DFT results

- Ni3Si in Pm-3m, iron on the silicon site (FeSi): optB86b-vdW on r²SCAN geometries (remark: not checked against measurements) defect formation energy of dissolved Fe, chemical potentials fixed by bulk Fe and bulk Si 1.90 eV